Calculated properties

Within r2SCAN meta-GGA, B1 lithium chloride is found to have a wavenumber ν̃ of the most intense IR line of 192 cm⁻¹, an absolute infrared intensity of the most intense band of 692 km/mol, a total IR intensity of 692 km/mol and a highest polar LO phonon frequency of 400 cm⁻¹. In experiments on it, the zone-centre LO phonon is 398 cm⁻¹ (NaCl type, infrared reflectivity oscillator fit).
Within r²SCAN+rVV10 and r²SCAN, orthorhombic lead bromide is found to have a wavenumber ν̃ of the most intense IR line of 51 cm⁻¹, an absolute infrared intensity of the most intense band of 162 km/mol, a total IR intensity of 448 km/mol and a highest polar LO phonon frequency of 151 cm⁻¹.
Within r2SCAN meta-GGA, Cu3VTe2Se2 (space group Cmm2, orthorhombic) is found to have a wavenumber ν̃ of the most intense IR line of 340 cm⁻¹, an absolute infrared intensity of the most intense band of 47.6 km/mol, a total IR intensity of 192 km/mol and a highest polar LO phonon frequency of 342 cm⁻¹.
Within r2SCAN meta-GGA, NdP3O9·3H2O (space group P-6, hexagonal) is found to have a wavenumber ν̃ of the most intense IR line of 1024 cm⁻¹, an absolute infrared intensity of the most intense band of 3380 km/mol, a total IR intensity of 15108 km/mol and a highest polar LO phonon frequency of 3755 cm⁻¹.
tolbachite (copper(II) chloride) was studied in r²SCAN+rVV10 and HSE06, where its wavenumber ν̃ of the most intense IR line equals 282 cm⁻¹, its absolute infrared intensity of the most intense band equals 166 km/mol, its total IR intensity equals 259 km/mol and its highest polar LO phonon frequency equals 327 cm⁻¹.
Cu2CdSiTe2Se2 (space group Fmm2, orthorhombic) was studied in r²SCAN+rVV10 and r²SCAN, where its wavenumber ν̃ of the most intense IR line equals 355 cm⁻¹, its absolute infrared intensity of the most intense band equals 340 km/mol, its total IR intensity equals 1270 km/mol and its highest polar LO phonon frequency equals 392 cm⁻¹.
rhodium(III) bromide (space group C2/m, monoclinic) was studied in r²SCAN+rVV10 and r²SCAN, where its wavenumber ν̃ of the most intense IR line equals 249 cm⁻¹, its absolute infrared intensity of the most intense band equals 55.5 km/mol, its total IR intensity equals 134 km/mol and its highest polar LO phonon frequency equals 259 cm⁻¹.
Ni2AlO2(BO3) (space group Pbam) was studied in r²SCAN+U and HSE06, where its wavenumber ν̃ of the most intense IR line equals 1280 cm⁻¹, its absolute infrared intensity of the most intense band equals 1326 km/mol, its total IR intensity equals 6809 km/mol and its highest polar LO phonon frequency equals 1402 cm⁻¹.
Within r²SCAN+U and HSE06, Ba2Fe2Ti4O13 (space group C2/m, monoclinic) is found to have a wavenumber ν̃ of the most intense IR line of 604 cm⁻¹, an absolute infrared intensity of the most intense band of 3510 km/mol, a total IR intensity of 31205 km/mol and a highest polar LO phonon frequency of 886 cm⁻¹.
Within r²SCAN+U and HSE06, MnFe2Sb2(PO4)6 (space group R-3) is found to have a wavenumber ν̃ of the most intense IR line of 1003 cm⁻¹, an absolute infrared intensity of the most intense band of 10338 km/mol, a total IR intensity of 32315 km/mol and a highest polar LO phonon frequency of 1292 cm⁻¹.
Fe2BP3O12 (space group P63/m, hexagonal) was studied in r²SCAN+U and HSE06, where its wavenumber ν̃ of the most intense IR line equals 1060 cm⁻¹, its absolute infrared intensity of the most intense band equals 3883 km/mol, its total IR intensity equals 19243 km/mol and its highest polar LO phonon frequency equals 1464 cm⁻¹.
Within r²SCAN+U and HSE06, Ba2Mn2O5 (space group Pbam, orthorhombic) is found to have a wavenumber ν̃ of the most intense IR line of 470 cm⁻¹, an absolute infrared intensity of the most intense band of 1474 km/mol, a total IR intensity of 8933 km/mol and a highest polar LO phonon frequency of 678 cm⁻¹.
Within r²SCAN+U and HSE06, Mg8Mn3O11 (space group R-3m) is found to have a wavenumber ν̃ of the most intense IR line of 374 cm⁻¹, an absolute infrared intensity of the most intense band of 3466 km/mol, a total IR intensity of 13765 km/mol and a highest polar LO phonon frequency of 697 cm⁻¹.
Within r²SCAN+rVV10 and r²SCAN, YAuTe2 (space group Cm, monoclinic) is found to have a wavenumber ν̃ of the most intense IR line of 142 cm⁻¹, an absolute infrared intensity of the most intense band of 144 km/mol, a total IR intensity of 655 km/mol and a highest polar LO phonon frequency of 189 cm⁻¹.
Within r²SCAN and HSE06, CaCuGe2O6 (space group P21/c) is found to have a wavenumber ν̃ of the most intense IR line of 686 cm⁻¹, an absolute infrared intensity of the most intense band of 839 km/mol, a total IR intensity of 6089 km/mol and a highest polar LO phonon frequency of 885 cm⁻¹.
Within r2SCAN meta-GGA, BaErAgS3 (space group C2/m, monoclinic) is found to have a wavenumber ν̃ of the most intense IR line of 164 cm⁻¹, an absolute infrared intensity of the most intense band of 597 km/mol, a total IR intensity of 2302 km/mol and a highest polar LO phonon frequency of 297 cm⁻¹.